Task: estimate the DFT-HSE06 result for a neutral iridium-on-silver antisite (site 2 of 3) in Ag$_5$IrSc$_6$ [C2/m] (36-atom cell).
Answer: average DOS within approximately ±0.4 eV of the Fermi level 0.549 states/eV per atom